Task: estimate the r2SCAN+rVV10 result for Ba2GaAlTe5 in Cmc21, no. 36.
Answer: energy difference ΔE (non-polar reference minus polar structure) 108 meV per atom

Task: estimate the r2SCAN+U result for iseite (Mn2Mo3O8).
Answer: energy difference ΔE (non-polar reference minus polar structure) 257 meV per atom